Computed values

DFT-HSE06 predicts that a near-interface Ge vacancy in SiO$_2$/Si$_{0.75}$Ge$_{0.25}$(110) (Si$_{0.75}$Ge$_{0.25}$ pseudomorphic to Si) (2.8 Å into the Si0.75Ge0.25 from interface 1, at a site bonded to 4 Si) (remark: one site in one model; shallow levels aren't counted; the defect moves or rebonds away from this site; includes a wider rearrangement of the stack; its rebonding leaves an atom further out short of a bond) has a stable charge with the Fermi level at the VBM of Si0.75Ge0.25 of 0.00 e and a stable charge with the Fermi level at the CBM of Si0.75Ge0.25 of -3 e.